Simulation summary

With r2SCAN+rVV10, we obtain for amorphous Si66Zr19Mg15 oxynitride with 35% N (remark: a learned potential made the glass; this method failed its lab check; its conductivities tend to be low) a vibrational thermal conductivity at 100 K in the Allen–Feldman model of 0.441 W m⁻¹ K⁻¹, a vibrational thermal conductivity at 150 K in the Allen–Feldman model of 0.640 W m⁻¹ K⁻¹, a vibrational thermal conductivity at 200 K in the Allen–Feldman model of 0.783 W m⁻¹ K⁻¹, a vibrational thermal conductivity at 250 K in the Allen–Feldman model of 0.888 W m⁻¹ K⁻¹, a vibrational thermal conductivity at 400 K in the Allen–Feldman model of 1.07 W m⁻¹ K⁻¹ and a vibrational thermal conductivity at 500 K in the Allen–Feldman model of 1.14 W m⁻¹ K⁻¹.

With r2SCAN+rVV10, we obtain for amorphous 83.5Ga2O3–16.5MgO (mol%) (remark: a learned potential made the glass; this method failed its lab check; its conductivities tend to be low) a vibrational thermal conductivity at 600 K in the Allen–Feldman model of 1.04 W m⁻¹ K⁻¹.

Calculations on amorphous 55.5In2O3-26.4Ga2O3-18.2SnO2 (mol%) with r2SCAN+rVV10 (remark: a learned potential made the glass; this method failed its lab check; its conductivities tend to be low) yield a vibrational thermal conductivity at 600 K in the Allen–Feldman model of 0.863 W m⁻¹ K⁻¹.

With r2SCAN+rVV10, we obtain for amorphous In66Sn23Al11 oxide (remark: a learned potential made the glass; this method failed its lab check; its conductivities tend to be low) a vibrational thermal conductivity at 100 K in the Allen–Feldman model of 0.424 W m⁻¹ K⁻¹, a vibrational thermal conductivity at 150 K in the Allen–Feldman model of 0.561 W m⁻¹ K⁻¹, a vibrational thermal conductivity at 200 K in the Allen–Feldman model of 0.658 W m⁻¹ K⁻¹, a vibrational thermal conductivity at 250 K in the Allen–Feldman model of 0.725 W m⁻¹ K⁻¹, a vibrational thermal conductivity at 400 K in the Allen–Feldman model of 0.828 W m⁻¹ K⁻¹ and a vibrational thermal conductivity at 500 K in the Allen–Feldman model of 0.859 W m⁻¹ K⁻¹.